{"compound": "PdCo₆Fe₄Zr", "space_group": "P4/mmm", "method": "DFT-PBE", "ΔE_f [eV/atom]": -0.14}
{"compound": "SBr₅PO", "space_group": "P1̄", "method": "r2SCAN+D4", "ΔE_f [eV/atom]": -0.49}